Calculated properties

Compound	Symmetry	Case	Functional	Remark	Result
BMg2Pt4Zn2	I4/mmm	-	LDA	-	density of states within about 0.2 eV of the Fermi level 0.284 states/eV per atom
VRh3	Pm-3m	+1.2% uniaxial strain along [001]	PBEsol	-	density of states within about 0.2 eV of the Fermi level 0.592 states/eV per atom; mean Fermi velocity 4.859 10⁵ m/s; energy relative to the unstrained cell 1.933 meV/atom; uniaxial stress, positive in tension 3.987 GPa
Au6InSn	Fm-3m	-	PBEsol	-	density of states within about 0.2 eV of the Fermi level 0.325 states/eV per atom
AlCu2Rh	F-43m	-	LDA	-	density of states within about 0.2 eV of the Fermi level 0.436 states/eV per atom; mean Fermi velocity 6.491 10⁵ m/s
La4O	Pm-3m	-0.8% biaxial strain in the (110) plane	HISS	-	density of states within about 0.2 eV of the Fermi level 0.992 states/eV per atom; energy relative to the unstrained cell 0.893 meV/atom; mean in-plane stress, positive in tension -0.680 GPa
Sn4Te5Zn	I4	-	r2SCAN	-	density of states within about 0.2 eV of the Fermi level 0.113 states/eV per atom; elastic constant C11 49.77 GPa; elastic constant C12 68.50 GPa; elastic constant C13 1.80 GPa; elastic constant C33 57.71 GPa; elastic constant C44 -38.76 GPa
NbPtS6Sn	P3m1	-	r2SCAN-L	-	density of states within about 0.2 eV of the Fermi level 0.273 states/eV per atom
AlGaRu	Cmcm	-	r2SCAN+SOC	doubtful: the average over energy may be far from the value at the Fermi level itself, and can even change the other way	density of states within about 0.2 eV of the Fermi level 0.159 states/eV per atom
CuPt2Zn	I-4m2	-	MS2	-	density of states within about 0.2 eV of the Fermi level 0.647 states/eV per atom; mean Fermi velocity 4.098 10⁵ m/s
HfInPd2	P4/mmm	on the lattice of Pd2InAl	WC+SOC	-	density of states within about 0.2 eV of the Fermi level 0.681 states/eV per atom; mean Fermi velocity 4.542 10⁵ m/s
Co2Al2Ge	P-3m1	-	BEEF-vdW	-	density of states within about 0.2 eV of the Fermi level 0.659 states/eV per atom
Mg2ScCu3	P4/mmm	-	r2SCAN	-	density of states within about 0.2 eV of the Fermi level 0.433 states/eV per atom
AlAsGa4N4	R3m	-	HSE06	-	density of states within about 0.2 eV of the Fermi level 0.073 states/eV per atom
BiSbSc2	P63/mmc	at 1.5 GPa	PBEsol	-	density of states within about 0.2 eV of the Fermi level 0.240 states/eV per atom
VPbO2	R-3m	-2% uniaxial strain along [11-20]	PBEsol	-	density of states within about 0.2 eV of the Fermi level 0.864 states/eV per atom; mean Fermi velocity 2.358 10⁵ m/s; spin polarisation near the Fermi level 88.73 %; largest spin moment on one atom 1.471 μB; energy relative to the unstrained cell 0.029 meV/atom; uniaxial stress, positive in tension -1.927 GPa
CuNi2PdSc4	R-3m	+3% shear strain between [0001] and [1-100]	HSE12s	-	density of states within about 0.2 eV of the Fermi level 0.507 states/eV per atom; energy relative to the unstrained cell 2.133 meV/atom; shear stress 1.386 GPa
Ag3Cu	I4/mmm	-	r2SCAN+rVV10	-	density of states within about 0.2 eV of the Fermi level 0.266 states/eV per atom; mean Fermi velocity 13.31 10⁵ m/s
Ta2Si	I4/mcm	+3% biaxial strain in the (001) plane	HSE06	-	density of states within about 0.2 eV of the Fermi level 0.360 states/eV per atom; energy relative to the unstrained cell 35.46 meV/atom; mean in-plane stress, positive in tension 12.02 GPa
Rh2ZnGe	Fm-3m	-	SOGGA	-	density of states within about 0.2 eV of the Fermi level 0.477 states/eV per atom; mean Fermi velocity 4.159 10⁵ m/s; Drude plasma energy (mean over directions) 5.199 eV; resistivity times mean free path, ρλ (mean over directions) 13.45 10⁻¹⁶ Ω m²
BTeTi2	R-3m	-	HSE06	-	density of states within about 0.2 eV of the Fermi level 0.452 states/eV per atom; mean Fermi velocity 4.715 10⁵ m/s
CoO2Pt delafossite	-	at 5 GPa	r2SCAN	-	density of states within about 0.2 eV of the Fermi level 0.127 states/eV per atom
La2MgY	Pmmm	-	HSE06	-	density of states within about 0.2 eV of the Fermi level 0.814 states/eV per atom; mean Fermi velocity 3.584 10⁵ m/s
N3TaV2	P4/mmm	on the lattice of TaNb2N3	MS1	-	density of states within about 0.2 eV of the Fermi level 0.461 states/eV per atom; spin polarisation near the Fermi level 12.02 %; largest spin moment on one atom 1.439 μB
PdRuSc2	Fm-3m	-	TM	-	density of states within about 0.2 eV of the Fermi level 0.369 states/eV per atom; mean Fermi velocity 4.892 10⁵ m/s